Computed values

Compound; measured; Method; Lattice constant a [Å]
β-Mg2Si; a = 6.39 Å (fluorite, X-ray powder diffraction); r2SCAN meta-GGA; 6.327